LAK gives a nanosheet of HfTe5 (biaxially strained in plane by +3%) (remark: doubtful) a work function φ of 4.52 eV. HSE06 hybrid DFT predicts that a sheet of NiO (remark: doubtful: this k-mesh is coarse for a metal) has a work function φ of 4.90 eV. GGA-PBEsol gives a nanosheet of AlVSe4 (biaxially strained in plane by -0.75%) a work function φ of 5.47 eV. GGA-PBE predicts that a nanosheet of NbS2 has a work function φ of 6.10 eV. MS2 gives a sheet of MoReS4 (+6% biaxial strain in its plane) a work function φ of 4.77 eV. HSEsol gives a nanosheet of ordered Ta2Se0.5Te0.5 (remark: doubtful: this k-mesh is coarse for a metal) a work function φ of 3.79 eV. AM05 predicts that a sheet of ReTe2 has a work function φ of 3.68 eV. HSE06 hybrid DFT predicts that a nanosheet of TaTeSe (at the lattice parameters of MoTeSe) (remark: doubtful: this k-mesh is coarse for a metal) has a work function φ of 5.03 eV.